At the r2SCAN+U level, CaCo(CO$_{3}$)$_{2}$(01$\bar{1}$2) surface (space group R$\bar{3}$) (half a plane of O termination above C, O, half a plane of O and CaCo) shows an isotropic surface stress f (tensile positive) of 0.6 N/m.

According to DFT (r2SCAN), a (0001)-oriented surface of Ce-Mg-Ni compound CeMg$_{2}$Ni$_{9}$ (space group R$\bar{3}$m) (half a plane of Ni termination above Mg) has an isotropic surface stress f (tensile positive) of 1.2 N/m.

According to DFT (r2SCAN), the (010) surface of LaIrIn2 (space group Cmcm) (ending in La over 2 In) has an isotropic surface stress f (tensile positive) of 1.6 N/m.

At the DFT (r2SCAN) level, a (110)-oriented surface of Sr-Zn compound SrZn$_{11}$ (space group I4$_{1}$/amd) (half a plane of SrZn termination above 2 Zn) shows an isotropic surface stress f (tensile positive) of 1.1 N/m.

At the r2SCAN+rVV10 level, a (110)-oriented surface of Ca-Au-Bi compound CaAuBi (space group F$\bar{4}$3m) (CaAuBi termination above CaAuBi) shows an isotropic surface stress f (tensile positive) of 0.9 N/m.

According to r2SCAN+rVV10, K(NH$_{3}$)$_{2}$NH$_{2}$(010) surface (space group C222$_{1}$) (2 H termination above 2 N) has an isotropic surface stress f (tensile positive) of 0.3 N/m.

At the DFT (r2SCAN) level, a (110)-oriented surface of barium iridium oxide BaIrO$_{2}$ (space group Cmcm) (Ba termination above O) shows an isotropic surface stress f (tensile positive) of 1.1 N/m.

At the r2SCAN+rVV10 level, As$_{2}$Te$_{2}$S(10$\bar{1}$4) surface (space group R$\bar{3}$m) (As termination above Te) shows an isotropic surface stress f (tensile positive) of -0.1 N/m.

According to DFT (r2SCAN), a (010)-oriented surface of hafnium zirconium carbide HfZr$_{5}$C$_{6}$ (space group C2/m) (Zr$_{2}$C$_{2}$ termination above HfZrC$_{2}$) has an isotropic surface stress f (tensile positive) of 1.5 N/m.

According to DFT (r2SCAN), orthorhombic CaFeO$_{3}$(100) surface (2 O termination above Ca) has an isotropic surface stress f (tensile positive) of 1.1 N/m.

At the r2SCAN+rVV10 level, a (001)-oriented surface of barium oxide Ba$_{3}$O (space group Cmme) (Ba termination above 2 Ba) shows an isotropic surface stress f (tensile positive) of 0.1 N/m.

At the DFT (r2SCAN) level, cubic Laves phase GdMg$_{2}$(110) surface (half a plane of Mg termination above GdMg) shows an isotropic surface stress f (tensile positive) of 0.3 N/m.